Computed values

Crystal  Symmetry  Case  measured  Theory  Remark  Result
NiBaSi  P4/nmm  -  -  PBEsol+DMFT  -  largest persistent d-electron local moment in the paramagnet 0.064 μB; maximum short-time (τ = 0) d-shell moment 0.979 μB; mass enhancement m*/m 1.101
Be2KBO3F2  R32  -1.5% biaxial strain in the (10-10) plane  -  PBEsol  without LO-TO splitting  ω_max(Γ) 1319 cm⁻¹
Mo2BC  Amm2  -  MoC0.5B0.5 (alloy, orthorhombic, Cmcm): Debye temperature 536 K (calorimetric, computed per mole of metal atoms only, low-temperature specific heat)  HSE06  -  aggregate shear-wave velocity V_S 4.082 km/s; Θ_D (elastic) 633.8 K
Na2GeTeO6  R-3  on the lattice of Na2TiTeO6  -  HSE06  -  average distance from each atom to its closest neighbor 2.007 angstrom; average distance from the Ge site to its 6 nearest neighbors 1.926 angstrom
GaInSSe2  Cc  -  -  LDA  -  calculated band gap E_g 0.8 eV
TiGe3C4  P3m1  -  -  GFN1-xTB (tight binding)  -  V/N 12 A^3/atom
InCo3C  Pm-3m  -  -  PBEsol  -  V/N 11 A^3/atom
Nb3Ta4  R-3m  -  -  r2SCAN  -  intrinsic resistivity at 300 K 20 μΩ cm
Ba3GeN  Pm-3m  -  -  PBEsol  -  mean density of states in a window of roughly ±0.2 eV centred on E_F 1.295 states/eV per atom; ħω_p (directional average) 3.027 eV; ρ_0λ averaged over transport directions 15.17 10⁻¹⁶ Ω m²
MgHgZn2S4  P3m1  -  -  r2SCAN  -  heat of formation -0.9 eV per atom
SnGaInLa  Pmmm  -  -  PET-OMAD-S (machine-learned potential)  -  heat of formation -0.5 eV per atom
VNb4Ge  Amm2  -  -  r2SCAN  -  Nb–neighbour distance averaged over the 8 closest atoms 2.800 angstrom